## gas-phase reaction Al(EtCp)(CH3)2 → AlH(CH3)2 + cyclo[C(CHCH3)CHCHCHCH]
transition-state theory on r²SCAN-D4//PBE0-D3(BJ) with Lindemann falloff results
remark: the same calculation in ωB97M-V missed its lab check on main-group rates; the saddle lies below the separated products; a bond opens before this saddle, over an unknown barrier
log10(k_max / s⁻¹) at 300 °C in 100 Pa N₂, with k_max an upper bound on the rate constant: -0.8

## gas-phase reaction SiBrCl3 → SiBrCl2 + Cl
a collision-limit estimate on ωB97M-V//PBE0-D3(BJ) with Lindemann falloff results
remark: not checked against measurements
log10(k_max / s⁻¹) at 300 °C in 100 Pa N₂, with k_max an upper bound on the rate constant: -24.6